Crystal; Space group; Method; ΔH_f [eV/atom]; measured
KFe(CN)3; R-3m; DFT-r2SCAN; -0.16; -
Cs4LaTaP4; I222, orthorhombic; DFT-r2SCAN; -0.80; -
AgBiSn2Se4; C2/m; r²SCAN+rVV10; -0.37; -
Co2O(PO4); P1, triclinic; r²SCAN+U; -1.69; -
Be2NH; R-3m, rhombohedral; DFT-r2SCAN; -0.76; -
RbLiHfF6; Cmcm, orthorhombic; DFT-r2SCAN; -3.64; -
K2SnSeS; Pnma, orthorhombic; DFT-r2SCAN; -1.09; -
LaMgCu; P-62m; DFT-PBE; -0.19; -
Ra2CrNbO6; Fm-3m, cubic; r²SCAN+U; -2.98; -
AuCrF6; P-1, triclinic; r²SCAN+U; -2.01; -
Rb3Cl2; R-3m, rhombohedral; optB86b-vdW; -1.69; -
FeMoO4; Cmcm; r²SCAN+U; -1.84; FeMoO4 (phase not stated): formation enthalpy = -255.3 kcal/mol (298 K)